Computed values

We ran LAK on r²SCAN geometries on an In atom (bonded to 5 O; to 4 O without the defect; 2.20 Å from the defect) at an O vacancy (charge +2; the missing O was bonded to 3 In and 1 Zn; nearest metals In at 2.2 Å, In at 2.4 Å, Zn at 2.5 Å, In at 2.5 Å and Zn at 3.1 Å) in amorphous InGaZnO₄ (remark: such values missed their lab check, which had only other elements; a learned potential made the glass) and found that its ¹¹⁵In quadrupole coupling C_Q (eQV_zz/h) is 252 MHz.